Calculated properties

crystal & symmetry & system & method & lattice strain Δd/d0 of the (101̄0) planes [%] \\
\hline
rhombohedral YSc₂AlN₄ & R3̄m & -1.6% biaxial strain parallel to (101̄0) & hybrid DFT (HSE06) & 1.069 \\